Computed values

Formula & Space group & Functional & Result \\
\hline
Y₃PtGa₃Ge₂ & P-62m & r²SCAN & L* value 77; CIE a* 2; CIE b* -5; CIELAB chroma C* 5 \\
Sc₂Se & P-3m1 & HSE06 & largest absolute integrated magnetization in any Sc atomic sphere 0.33 μ_B \\
Cs₂Hg₃Sn₂S₈ & P-1 & r2SCAN+rVV10 & C44 10.7 GPa; C55 8.8 GPa; C66 9.7 GPa; C14 -0.7 GPa; C15 -3.0 GPa; C16 1.7 GPa \\
Ca2MgTeO6 & C2/m & r²SCAN & zz component of the Ca electric-field-gradient tensor in its principal axis system -2.56 ×10²¹ V/m²; EFG asymmetry (Ca) 0.44; magnitude of the Ca quadrupole coupling constant 2.53 MHz; Ca NQR frequency ν_NQR (highest line) 0.531 MHz; zz component of the Mg electric-field-gradient tensor in its principal axis system 0.35 ×10²¹ V/m²; EFG asymmetry (Mg) 1 \\
Tl₃CaMn₂Cl₉ & P-3m1 & r2SCAN+U+rVV10 & volume 26.4 A^3/atom \\
La2SiO4Te & Pbcm & r²SCAN & mean atoms-in-molecules (AIM) basin volume for La 19.1 Å3; mean atoms-in-molecules (AIM) basin volume for Si 2.8 Å3; mean atoms-in-molecules (AIM) basin volume for O 14.0 Å3; mean atoms-in-molecules (AIM) basin volume for Te 38.0 Å3 \\
Y2Pt3CuAl4 & P-4m2 & r²SCAN & computed band-gap energy 0.00 eV \\
Sr₃Mg₄Ge₄ & Immm & r²SCAN & first-neighbor distance r(Ge–Ge) 2.66 Å; Mg–Ge nearest-neighbor distance 2.79 Å; Sr–Ge nearest-neighbor distance 3.23 Å \\